Computed values

At the DFT (PBEsol) level, tetragonal Ge1 Mo1 Si1 (#107) shows a density of states within about 0.4 eV of the Fermi level of 0.195 states/eV per atom.
At the DFT (PBEsol) level, rhombohedral Au1 Cu1 Li4 Sb2(11-20) surface (#160) (thickness t = 9.0 Å) shows an ionization potential of 3.4 eV.
According to DFT-LDA, the neutral In_Ga defect in CuAu-ordered In0.5Ga0.5Sb (32-atom supercell) has a mean outward shift of the defect site's first shell of neighbours of 0.132 Å and a largest shift of a host atom of 0.132 Å.
At the vdW-DF-cx level, the neutral Cu_i defect in hexagonal C1 Sn1 (#186) (32-atom cell, C-rich growth conditions) (remark: doubtful: it includes the strain energy of another functional's geometry) shows a defect formation energy of 3.9 eV.
At the DFT (PBE) level, monoclinic Nb1 Se3 Ta1(010) surface (#11) (thickness t = 3.4 Å) shows a work function of 4.6 eV.
At the WC level, wurtzite HgS(10-10) surface (thickness t = 7.2 Å) shows an ionization potential of 5.5 eV. Experimentally, HgS (phase not stated) has an ionisation energy of 5.9 eV (photoelectric threshold).
According to DFT (PBEsol), the (11-20) surface of CuPt-ordered InGaAs2 (R3m) (8.3 Å film) has a mean distance to the nearest neighbour of 2.496 Å, a distance between the film's outermost nuclei of 7.070 Å and a shortest distance between two atoms of 2.446 Å.
According to DFT (PBE), trigonal Co1 Ni1 Si6 Ti1 (#156) has a density of states within about 0.4 eV of the Fermi level of 0.295 states/eV per atom.
According to DFT (PBEsol), rock-salt MgO(110) surface (thickness t = 7.5 Å) (remark: doubtful: it includes the strain energy of another functional's geometry) has a surface energy of 2.6 J/m². In experiments on MgO (Fm-3m), the mean surface energy is 1.04 J/m² (total surface energy, extrapolated to 0 K, heat of solution).
According to r2SCAN+D3(BJ)-ATM, rhombohedral ordered Sc0.75Al0.25N(11-20) surface (#166) (thickness t = 6.2 Å) has an ionization potential of 3.8 eV.
According to DFT (PBE), the (110) surface of TiCoCu2 (Pmmm) (4.3 Å film) (remark: doubtful) has a mean distance to the nearest neighbour of 2.398 Å, a distance between the film's outermost nuclei of 2.252 Å and a shortest distance between two atoms of 2.303 Å.
According to DFT (PBE), orthorhombic Hf3 O8 W1 (#65) has a lattice constant a of 6.823 Å, a lattice constant b of 6.905 Å, a lattice constant c of 6.342 Å, a density of 9.418 g/cm³, a mean distance to the nearest neighbour of 2.055 Å and a shortest distance between two atoms of 2.024 Å.
According to DFT (PBEsol), a neutral Zr vacancy in ZrTa4C5 (R-3m) (40-atom cell, from the pure elements) has a defect formation energy of 6.4 eV.
According to DFT (PBE), tetragonal La2 Sb1(100) surface (#139) (thickness t = 4.6 Å) has a work function of 1.7 eV.
According to vdW-DF-cx, the (11-20) surface of Mg3P2 (P-3m1) (12.4 Å film) has an ionization potential of 4.2 eV.
According to PBE+D3(BJ), the neutral V_Zn defect (site 3 of 6) in trigonal S4 Se1 Te1 Zn6 (#156) (36-atom supercell, referenced to the pure elements) (remark: doubtful: it includes the strain energy of another functional's geometry) has a defect formation energy of 2.7 eV.
At the r2SCAN+rVV10 level, monoclinic Cu4 Ni1(001) surface (#12) (thickness t = 16.3 Å) (remark: doubtful: it includes the strain energy of another functional's geometry) shows a surface energy of 2.1 J/m².
According to PBEsol+D3(BJ), trigonal N2 Si1 Zn1(11-20) surface (#156) (thickness t = 4.6 Å) has an electron affinity of 4.5 eV.
According to SevenNet-0+D3(BJ) (machine-learned potential), the (001) surface of moganite (SiO2) (C2/c) (13.7 Å film) has a surface energy of 2.2 J/m². In the lab, SiO2 (phase not stated) shows a mean surface energy of 0.287 J/m².
At the vdW-DF-cx level, rhombohedral In1 Te1 (#160) (remark: doubtful: the gap is so narrow that the bands may be inverted) shows a mean electron mass of 0.05 electron masses. When In1 Te1 (tetragonal, I4/mcm) is measured, the electron mass is 0.09 m_e.
According to DFT (PBEsol), the (100) surface of MgPbO2 (P4/nmm) (4.0 Å film) has a mean distance to the nearest neighbour of 2.090 Å, a distance between the film's outermost nuclei of 2.353 Å and a shortest distance between two atoms of 1.985 Å.
At the DFT (PBEsol) level, the Cd_Al defect in tetragonal Al2 Co1 Cu1 (#123) (sublattice concentration 1/16) (remark: doubtful: the cells may be in different spin or electronic states, so their differences needn't come from the stated change) shows a substitution energy of 1.5 eV.
At the r2SCAN meta-GGA level, the neutral V_Hf defect (site 1 of 2) in orthorhombic ordered Hf0.75Zr0.25O2 (#25) (24-atom supercell) shows a mean outward shift of the defect site's first shell of neighbours of 0.043 Å and a largest shift of a host atom of 0.249 Å.
At the SevenNet-0 (machine-learned potential) level, tetragonal Si2 Ta1(100) surface (#139) (thickness t = 9.8 Å) shows a surface energy of 1.6 J/m².
At the MACE-MPA-0 (machine-learned potential) level, orthorhombic Co1 Nb2 Ru3 Ti2 (#69) shows a bulk modulus of 203 GPa.
According to DFT (PBEsol), 2H-CaGe2(10-10) surface (thickness t = 10.4 Å) (remark: doubtful) has a density of states within about 0.2 eV of the Fermi level of 0.186 states/eV per atom.
According to DFT (PBEsol), a neutral Ti vacancy in TiN (P63/mmc) (36-atom cell, N-rich) has a defect formation energy of 1.1 eV.
According to DFT (PBEsol), zinc-blende SiGe (F-43m) has a lattice constant a of 5.540 Å, a density of 3.934 g/cm³, a mean distance to the nearest neighbour of 2.399 Å and a shortest distance between two atoms other than H of 2.399 Å.
At the DFT (PBEsol) level, Pt3PdGe2Si2 (Pm) shows a lattice constant a of 5.645 Å, a lattice constant b of 3.618 Å, a lattice constant c of 6.075 Å and a β of the conventional cell of 90.10 °.
At the DFT (PBE) level, hexagonal Ir1 Mn3(0001) surface (#194) (thickness t = 6.0 Å) (remark: doubtful) shows a work function of 4.8 eV.
According to r2SCAN meta-GGA, hexagonal Mo1 N2 Ti1(11-20) surface (#187) (thickness t = 3.5 Å) (remark: doubtful: it includes the strain energy of another functional's geometry) has a surface energy of 1.5 J/m².
At the MACE-MPA-0 (machine-learned potential) level, trigonal ordered CdS0.5Se0.5(11-20) surface (#156) (thickness t = 8.4 Å) shows a surface energy of 0.2 J/m².